Calculated properties

crystal	space group	system	theory	remark	ΔH<sub>f</sub> [eV per atom]
TaVB3	Cmcm	-	HSE06	doubtful: it includes the strain energy of another functional's geometry	-0.9
Ga<sub>6</sub>PNAs<sub>3</sub>Sb	Pm	-	PET-OMat-S (machine-learned potential)	-	-0.2
Mg3RhCu2	P-3m1	-	PBEsol	-	-0.2
ordered Nb<sub>2</sub>Se<sub>0.5</sub>S<sub>0.5</sub>	Imma	-	r2SCAN	doubtful: it includes the strain energy of another functional's geometry	-0.7
Ba2PbSc4O9	R-3m	-	PBEsol	-	-3.1
Mg<sub>4</sub>Zn<sub>4</sub>S<sub>3</sub>O<sub>2</sub>SeTe<sub>2</sub>	Pmm2	-	PBEsol	-	-1.0
Rb<sub>2</sub>K<sub>2</sub>Zn<sub>2</sub>SiGe	Amm2	-	AM05	-	0.0
ordered Ba<sub>0.5</sub>Sr<sub>0.5</sub>S<sub>6</sub>	C2	-	r2SCAN	-	-0.6
RbKCdSi	Amm2	-	PET-OMat-S (machine-learned potential)	-	0.0
Zr3Ni4As2Sb2	I-42m	-	LDA	doubtful: it includes the strain energy of another functional's geometry	-0.6
TaMoRuCo4Rh	Amm2	-	PBEsol	-	-0.2
Zr<sub>2</sub>Ge	I4/mcm	-	r2SCAN	-	-0.8
TaVN	Cm	-	r2SCAN	-	-1.0
Ca2CdI6	P-31m	sheet, 1 layer	rVV10	-	-1.5
Ge<sub>2</sub>Si<sub>5</sub>C	Cm	-	r2SCAN	-	0.3
Nb<sub>2</sub>Pt<sub>2</sub>S<sub>4</sub>TeSe<sub>3</sub>	P1	-	rev-vdW-DF2	doubtful: it relaxed to a cell whose proportions differ from the given one's by over 8%	-0.6
CaNiAgGe	P4/nmm	-	SevenNet-l3i5 (machine-learned potential)	-	-0.4
Cu2HgSnS2Se2	Fmm2	-	PBEsol+D3(BJ)	doubtful: it includes the strain energy of another functional's geometry	-0.3
La<sub>6</sub>As<sub>3</sub>Bi<sub>2</sub>Sb	C2/m	-	WC	doubtful: it includes the strain energy of another functional's geometry	-1.3
Ti4Ru3	R-3	-	PBEsol	-	-0.6
SrCaMg<sub>2</sub>Ag<sub>4</sub>	Pmm2	-	LAK	doubtful: it includes the strain energy of another functional's geometry	-0.1
Mg<sub>4</sub>La<sub>4</sub>Bi<sub>3</sub>SbO<sub>2</sub>	Amm2	-	HSE06	-	-1.4
HfNbZr<sub>2</sub>Ti<sub>4</sub>As<sub>4</sub>	Amm2	-	r2SCAN	-	-1.0
Y<sub>3</sub>LuW<sub>4</sub>N<sub>12</sub>	C2	-	HSE06	-	-1.1
Ti<sub>7</sub>Cr<sub>6</sub>	R-3m	-	PET-OMat-S (machine-learned potential)	-	0.0
IrAsTe	P2<sub>1</sub>/c	-	HSE06	doubtful: it includes the strain energy of another functional's geometry	-0.6
BaSrMg<sub>2</sub>In<sub>6</sub>	C222	-	PBEsol	-	-0.4
Ga<sub>2</sub>S<sub>5</sub>	C2/m	-	HSE06+D3(BJ)	doubtful: it includes the strain energy of another functional's geometry	-0.5
PbCd<sub>2</sub>Sn<sub>2</sub>Te<sub>5</sub>	Cm	-	r2SCAN	-	-0.4
Y<sub>5</sub>SiSe<sub>4</sub>	I4/m	-	LDA	doubtful: it includes the strain energy of another functional's geometry	-1.8
Sc<sub>2</sub>Cu<sub>4</sub>Al<sub>5</sub>Ga	Cmmm	-	PBEsol	-	-0.3
Mg4Zn3	P63/m	-	HSE06	doubtful: it includes the strain energy of another functional's geometry	0.0